First-principles data

- clean Ir(111), surface Ir atom (bonded to 9 Ir, and to C and B of the adsorbate; 0.2 Å above the adsorbate-free surface's top heavy atom) beside reacted BMe3 (split into C2H6B (on Ir) and CH3 (on Ir)), θ = 0.98 nm⁻²: RPBE ΔSCF on r2SCAN+rVV10 geometries (remark: its lab check passed, but had no case like this; other products may be lower) Ir 4f7/2 BE (vs. E_F, one-point calibration to experiment) 60.57 eV, Ir 4f7/2 chemical shift referenced to the substrate's own Ir 4f7/2 line -0.24 eV